First-principles data

1. InBa2O3F [P4/nmm], electron transport: r2SCAN with spin–orbit coupling thermoelectric power (TEP) at 300 K with doping of 1e+18 per cubic centimetre -380 uV/K, thermoelectric power (TEP) at 300 K with doping of 1e+19 per cubic centimetre -192 uV/K, thermoelectric power (TEP) at 300 K with doping of 1e+20 per cubic centimetre -59 uV/K
2. MgSr2BaSi2O8 [P-3m1], hole carriers: r2SCAN with spin–orbit coupling thermoelectric power (TEP) at 300 K with doping of 1e+18 per cubic centimetre 745 uV/K, thermoelectric power (TEP) at 300 K with doping of 1e+19 per cubic centimetre 547 uV/K, thermoelectric power (TEP) at 300 K with doping of 1e+20 per cubic centimetre 351 uV/K, thermoelectric power (TEP) at 300 K with doping of 1e+21 per cubic centimetre 171 uV/K
3. Ba3Te2Se [Immm], hole carriers: HSE06 with spin–orbit coupling thermoelectric power (TEP) at 300 K with doping of 1e+18 per cubic centimetre 452 uV/K, thermoelectric power (TEP) at 300 K with doping of 1e+19 per cubic centimetre 266 uV/K, thermoelectric power (TEP) at 300 K with doping of 1e+20 per cubic centimetre 124 uV/K, thermoelectric power (TEP) at 300 K with doping of 1e+21 per cubic centimetre 47 uV/K
4. double perovskite NbCoSr2O6 [Fm-3m], electron transport: r2SCAN+U with spin–orbit coupling thermoelectric power (TEP) at 300 K with doping of 1e+18 per cubic centimetre -660 uV/K, thermoelectric power (TEP) at 300 K with doping of 1e+19 per cubic centimetre -462 uV/K, thermoelectric power (TEP) at 300 K with doping of 1e+20 per cubic centimetre -264 uV/K, thermoelectric power (TEP) at 300 K with doping of 1e+21 per cubic centimetre -77 uV/K
5. Be2RbP3O10 [C2/c], electron transport: r2SCAN with spin–orbit coupling thermoelectric power (TEP) at 300 K with doping of 1e+18 per cubic centimetre -415 uV/K, thermoelectric power (TEP) at 300 K with doping of 1e+19 per cubic centimetre -223 uV/K, thermoelectric power (TEP) at 300 K with doping of 1e+20 per cubic centimetre -74 uV/K
6. Ag5PO4F2 [Amm2], hole carriers: r2SCAN with spin–orbit coupling (remark: The undoped crystal's own electrons and holes change the coefficient by 10 μV/K or more up to 10¹⁸ per cm³ at 300 K, up to 10¹⁹ at 600 K and up to 10²⁰ at 900 K, and the second set's often at heavier doping and lower temperature too. Those values, of which some even have their sign reversed, hang on the gap, and on giving electrons and holes the same relaxation time. r2SCAN usually makes a gap too narrow. HSE06 gives these bands a gap of 1.47 eV) thermoelectric power (TEP) at 300 K with doping of 1e+18 per cubic centimetre 664 uV/K, thermoelectric power (TEP) at 300 K with doping of 1e+19 per cubic centimetre 477 uV/K, thermoelectric power (TEP) at 300 K with doping of 1e+20 per cubic centimetre 279 uV/K, thermoelectric power (TEP) at 300 K with doping of 1e+21 per cubic centimetre 92 uV/K
7. SrAs [P-62m], hole carriers: HSE06 with spin–orbit coupling thermoelectric power (TEP) at 300 K with doping of 1e+18 per cubic centimetre 420 uV/K, thermoelectric power (TEP) at 300 K with doping of 1e+19 per cubic centimetre 228 uV/K, thermoelectric power (TEP) at 300 K with doping of 1e+20 per cubic centimetre 82 uV/K, thermoelectric power (TEP) at 300 K with doping of 1e+21 per cubic centimetre 31 uV/K
8. WLa2N4 [Fddd], electron transport: HSE06 with spin–orbit coupling thermoelectric power (TEP) at 300 K with doping of 1e+18 per cubic centimetre -386 uV/K, thermoelectric power (TEP) at 300 K with doping of 1e+19 per cubic centimetre -197 uV/K, thermoelectric power (TEP) at 300 K with doping of 1e+20 per cubic centimetre -61 uV/K
9. luzonite-type Ga3InP4, electron transport: r2SCAN with spin–orbit coupling thermoelectric power (TEP) at 300 K with doping of 1e+18 per cubic centimetre -268 uV/K, thermoelectric power (TEP) at 300 K with doping of 1e+19 per cubic centimetre -118 uV/K, thermoelectric power (TEP) at 300 K with doping of 1e+20 per cubic centimetre -92 uV/K, thermoelectric power (TEP) at 300 K with doping of 1e+21 per cubic centimetre -52 uV/K
10. NbP2 [C2/m], electrons: r2SCAN with spin–orbit coupling (remark: The undoped crystal's own electrons and holes change the coefficient by 10 μV/K or more up to 10²⁰ per cm³ at 300 K, up to 10²⁰ at 600 K and up to 10²⁰ at 900 K, and the second set's often at heavier doping and lower temperature too. Those values, of which some even have their sign reversed, hang on the overlap, and on giving electrons and holes the same relaxation time. r2SCAN can close a real gap. HSE06 gives these bands no gap) thermoelectric power (TEP) at 300 K with doping of 1e+18 per cubic centimetre 26 uV/K, thermoelectric power (TEP) at 300 K with doping of 1e+19 per cubic centimetre 24 uV/K, thermoelectric power (TEP) at 300 K with doping of 1e+20 per cubic centimetre -6 uV/K, thermoelectric power (TEP) at 300 K with doping of 1e+21 per cubic centimetre -27 uV/K
11. lead disulfide [I4/mcm], hole carriers: HSE06 with spin–orbit coupling thermoelectric power (TEP) at 300 K with doping of 1e+18 per cubic centimetre 268 uV/K, thermoelectric power (TEP) at 300 K with doping of 1e+19 per cubic centimetre 105 uV/K, thermoelectric power (TEP) at 300 K with doping of 1e+20 per cubic centimetre 26 uV/K
12. Sr3Ca3SnS8 [R-3m], holes: r2SCAN with spin–orbit coupling thermoelectric power (TEP) at 300 K with doping of 1e+18 per cubic centimetre 561 uV/K, thermoelectric power (TEP) at 300 K with doping of 1e+19 per cubic centimetre 365 uV/K, thermoelectric power (TEP) at 300 K with doping of 1e+20 per cubic centimetre 185 uV/K, thermoelectric power (TEP) at 300 K with doping of 1e+21 per cubic centimetre 82 uV/K